Calculated properties

layered perovskite lanthanum dititanate [P2₁] was studied in DFT (r2SCAN), where its ρ_calc equals 5.76 g/cm³, its energy above the lowest-energy combination of other phases equals -27 meV per atom and its E_coh equals 7.01 eV/atom. In the lab, La2Ti2O7 (P21) shows a density of 5.6 g/cm³.